Within PBEsol ΔSCF on r2SCAN+rVV10 geometries, an O atom (bonded to C, and to Ru of the surface) of intact adsorbed MeCHO on Ru(0001) with one hcp-bound O atom per four top-layer Ru atoms (2×2 periodicity) (adsorption density 0.99 nm⁻²) (remark: not checked against measurements) is found to have a core-level O 1s binding-energy shift (relative to O bonded to C in gaseous MeCHO, after adding the adsorbate-free surface's work function) of -1.14 eV.
Within LAK ΔSCF on r2SCAN geometries, an O atom (of a hydroxyl; neighbours Zn at 2.01 Å (which has 4 O), Zn at 2.02 Å (5 O), In at 2.17 Å (6 O); H at 1.002 Å; 1.0 Å from the defect) at an O vacancy holding two H (charge +2; as one H on metal and a hydroxyl; the missing O was bonded to 1 In, 1 Ga and 1 Zn; nearest metals Ga at 1.8 Å, In at 2.4 Å, Zn at 2.5 Å, Zn at 3.0 Å and Ga at 3.6 Å) in amorphous InGaZnO4 (remark: a learned potential made the glass; without the cell's charged background, about 0.2 eV higher per unit of positive charge) is found to have an O 1s BE shift vs. mean O BE of the defect-free film of 1.09 eV.